Calculated properties

InSiS₃ (P3̄1m)
functional: r2SCAN+rVV10, at 300 K with vibrations
mean atomic volume at T = 300 K (r²SCAN, lattice vibrations included): 22.12 A^3/atom

ScZrN2 (P4/mmm)
functional: r2SCAN, at 300 K with vibrations
mean atomic volume at T = 300 K (r²SCAN, lattice vibrations included): 11.80 A^3/atom